crystal & case & functional & remark & bare-substrate work function [eV] \\
\hline
bare Al(111) & ordered monolayer of the thiol C11H24OS (R-SH → RS* + ½ H2, R = 11-hydroxyundecyl), 4.84 molecules per nm², 1 per cell & rev-vdW-DF2 & not checked against measurements & 4.32 \\
bare Ir(111) substrate & ordered monolayer of the sulfonic acid C4H10O3S (R-SO3H → RSO3* + ½ H2, R = butyl), 5.24 molecules per nm², 1 per cell & rev-vdW-DF2 & not checked against measurements & 5.79 \\
bare Pt(111) substrate & ordered monolayer of the phosphonic acid C11H26NO3P (R-PO(OH)2 → RPO3H* + ½ H2, R = 11-aminoundecyl), 5 molecules per nm², 1 per cell & r2SCAN+rVV10 on rev-vdW-DF2 geometries & not checked against measurements & 5.84 \\